DFT results

Crystal, Space group, Case, Method, Remark, Result
rhombohedral cadmium carbodiimide (CdCN2), No. 166, "vanadium incorporated on the Cd sublattice, x_V = 6.25%", PBEsol+DMFT, -, largest lasting moment of a d shell in the paramagnet 2.965 μB; largest instantaneous moment of a d shell 3.065 μB
trigonal FeCo3Ni8, No. 162, "Au incorporated on the Ni sublattice (next to 3 Fe and 9 Ni), 1 out of 24", GGA-PBEsol, -, density of states within about 0.4 eV of the Fermi level 1.103 states/eV per atom; spin polarisation near the Fermi level -63.59 %; largest spin moment on one atom 2.731 μB
hexagonal Fe6SiGe2, No. 189, -, GGA-PBEsol, -, formation energy -0.23 eV per atom
trigonal Ge4Si5C3, No. 156, "neutral Si-site vacancy (site 4 of 5), 48-atom supercell, elemental reference states", HSE, doubtful: it includes the strain energy of another functional's geometry, formation energy -0.63 eV
orthorhombic scandium sesquitelluride (Sc2Te3), No. 70, "(001) facet, d_slab = 18.2 Å", HSE, -, theoretical band gap 0.95 eV
orthorhombic MnCoGe(001) surface, No. 62, d_slab = 7.0 Å, GGA-PBEsol, -, work function 4.58 eV
Au5Al, -, "(10-10) thin film, ~13 Å thick ({11-20} of the parent hexagonal lattice), outermost Au replaced by Ag", HSE, -, theoretical band gap 0.00 eV
LiScPb2O6, R3, "neutral O interstitial, 40-atom cell, from the pure elements", r2SCAN+rVV10, -, formation energy 1.26 eV
tetragonal BaPbAl4S8, No. 89, -, r²SCAN, -, formation energy -1.43 eV per atom
rhombohedral K4CdBr6, No. 167, "neutral K self-interstitial, periodic cell with 44 atoms", r²SCAN, -, net spin moment of the cell 1 μB; largest spin moment on one atom 0.436 μB
monoclinic ordered PbS0.25Se0.75, No. 12, -, LDA, doubtful: it includes the strain energy of another functional's geometry, formation energy -0.52 eV per atom
tetragonal K4InBr5, No. 87, -, r²SCAN, -, lattice constant a 10.46 Å; lattice constant c 6.610 Å
Zr3N2, R-3c, -, r²SCAN, -, formation energy -1.62 eV per atom
Ti6RuFe, -, "(100) film, about 11 Å thick ({110} on the underlying tetragonal axes), with Mn for the outermost Fe", HISS, -, work function 4.27 eV
monoclinic IrAu2Zn5, No. 12, "neutral antisite Zn on the Au sublattice, 32-atom supercell, elemental reference states", MACE-MPA-0 (machine-learned potential), -, formation energy 0.16 eV
trigonal Mg3H4Si2O9, No. 157, "2D form, number of layers: 2", r2SCAN+rVV10, doubtful, electron affinity 0.56 eV
trigonal ordered Mg0.5Cd0.25Zn0.25S, No. 156, "neutral Mg self-interstitial, 48-atom supercell, elemental reference states", r²SCAN, doubtful: it includes the strain energy of another functional's geometry, formation energy 1.30 eV
WMnNi2, I4/mmm, "(100) surface, 5.3 Å film", PBEsol+DMFT, -, largest lasting moment of a d shell in the paramagnet 3.684 μB; largest instantaneous moment of a d shell 3.811 μB
tetragonal Ti6CuZn, No. 123, "neutral Ti-site vacancy (next to 8 Ti and 4 Zn), 32-atom supercell, elemental reference states", PET-OMat-S (machine-learned potential), -, formation energy 1.96 eV
rhombohedral LaNiAl4Ge2, No. 166, "neutral La-site vacancy, 32-atom supercell, elemental reference states", r2SCAN+rVV10, -, formation energy 4.42 eV
tetragonal La2YRh4Sb3, No. 115, "neutral Rh self-interstitial, 30-atom supercell, elemental reference states", GGA-PBEsol, -, formation energy -0.38 eV
BaMgPdAl, R3m, "(11-20) surface, 11.2 Å film", mBEEF, -, density of states within about 0.2 eV of the Fermi level 0.723 states/eV per atom
tetragonal CoNi4, No. 87, -, MACE-MPA-0 (machine-learned potential), -, volume 11.0 Å³ per atom
Ca2NiSn2, C2/m, "As substituting for Sn (9-fold site), 1 in 12", GGA-PBEsol, -, density of states within about 0.4 eV of the Fermi level 0.511 states/eV per atom
hexagonal SrPdTe, No. 187, "neutral Sr-site vacancy (site 1 of 2), 36-atom supercell, elemental reference states", HSE, doubtful: it includes the strain energy of another functional's geometry, formation energy 3.64 eV
orthorhombic strontium orthogermanate (Sr2GeO4), No. 70, "(010) facet, d_slab = 10.4 Å", r2SCAN+D3(BJ)-ATM, -, electron affinity 2.07 eV
CsUAgSe3, Cmcm, -, LDA, -, density of states within about 0.4 eV of the Fermi level 1.123 states/eV per atom; spin polarisation near the Fermi level 98.65 %; largest spin moment on one atom 1.912 μB
rhombohedral FrCrSe2(11-20) surface, No. 160, d_slab = 5.8 Å, GGA-PBEsol, -, largest spin moment on one atom 3.074 μB
chalcopyrite silver gallium diselenide, No. 122, "Te incorporated on the Se sublattice, 1 out of 16", r²SCAN, -, lattice constant a 6.042 Å; lattice constant c 11.06 Å; mean distance from the doped site to its 4 nearest neighbours 2.677 Å; change in volume per atom 1.413 %
tetragonal ZnInAlTe4, No. 82, "Pb incorporated on the Al sublattice, 1 out of 5", DD-r2SCANH, -, theoretical gap between filled and empty levels 0.823 eV; net spin moment of the cell 1 μB; largest spin moment on one atom 0.134 μB
rhombohedral ordered Sc0.4Ga0.2Al0.4N, No. 160, "neutral Al-site vacancy (site 1 of 2), 40-atom supercell, elemental reference states", LDA, doubtful: it includes the strain energy of another functional's geometry, formation energy 8.10 eV
Sc2AlN, P63/mmc, -, LDA, doubtful: it includes the strain energy of another functional's geometry, formation energy -1.39 eV per atom